First-principles data

With GLLB-SC, we obtain for calcite-type InBO₃ (R3̄c) an average electron effective mass of 0.46 m₀.
With HSE06 hybrid DFT, we obtain for Ag₂Zn₂AlGaSe₆ (P1) (-4.5% uniaxial strain parallel to [010]) a longest Ag–X distance (X = first-shell neighbor) of 2.652 Å and an average strain perpendicular to the loading direction of 1.527 %.
Calculations on antifluorite Mg₂Si (+2.4% uniaxial strain parallel to [111]) with DFT (PBEsol) (remark: doubtful: the gap is so narrow that the bands may be crossed or inverted) yield a calculated direct gap E_g,dir of 1.660 eV. Measurements on unstrained Mg2Si (antifluorite, Fm-3m) find a smallest direct gap of 2.27 eV (E0 transition at k = 0, tentative assignment, electroreflectance).
Calculations on BeCd3TeS3 (Amm2) with DFT (PBEsol) yield a lowest optical phonon frequency at Γ (imaginary shown as negative) of 41.30 cm^-1, a strong-absorption edge at α = 10 × 10⁴ cm⁻¹ of 2.762 eV, a 589 nm reflectivity of 24.04 %, a refractive index at 589 nm of 2.906, an extinction coefficient κ (λ = 589 nm) of 0.214 and a refractive index at 193 nm of 2.000.
With r²SCAN+rVV10, we obtain for W₂CoIrSi₂ (R3̄m) a V/N of 15.7 Å3/atom.
Calculations on NbMoPt₆ (P4/mmm) with DFT (PBEsol) yield a V/N of 15.3 Å3/atom.
Calculations on CoNi3Ge2 (P4mm) (+0.8% biaxial strain in the (001) plane) with DFT-LDA yield a DOS near E_F (about ±0.2 eV) of 0.691 states/eV per atom.
With HISS, we obtain for Cd₃Hg₂STe₄ (R3m) an average electron effective mass of 0.09 m₀.
Calculations on Mg2SnS4 (Cmc21) with MVS yield a calculated direct gap E_g,dir of 1.979 eV. Measurements on Mg2SnS4 (orthorhombic, Pnma) find a band gap of 2.05 eV (approximate).
With SOGGA, we obtain for delafossite RhPdO₂ (-2.4% uniaxial strain parallel to [0001]) a DOS near E_F (about ±0.2 eV) of 0.158 states/eV per atom, an average v_F of 5.546 10⁵ m/s, a strain energy of 6.092 meV atom⁻¹ and a σ (uniaxial, tension positive) of -6.860 GPa.
Calculations on C₁₈H₁₀F₆ (P1̄) (at 2 GPa) with r²SCAN+D3(BJ) yield a calculated electronic band gap of 1.19 eV.
With MACE-MPA-0 (machine-learned potential), we obtain for TiAu₂ (P6/mmm) a bulk modulus B_0 of 144 GPa.